Simulation summary

PET-OMat-S (machine-learned potential) gives BiCeTe (space group No. 129) a G_VRH of 28.28 GPa, a VRH Young's modulus of 71.76 GPa, an elastic stiffness coefficient c11 of 90.88 GPa, an elastic stiffness coefficient c12 of 54.04 GPa, an elastic stiffness coefficient c13 of 26.77 GPa and an elastic stiffness coefficient c33 of 77.26 GPa. PET-OMat-S (machine-learned potential) gives Al₂WTi₃ (space group No. 123) a G_VRH of 59.48 GPa, a VRH Young's modulus of 154.3 GPa, an elastic stiffness coefficient c11 of 179.1 GPa, an elastic stiffness coefficient c12 of 125.5 GPa, an elastic stiffness coefficient c13 of 94.59 GPa and an elastic stiffness coefficient c33 of 162.3 GPa.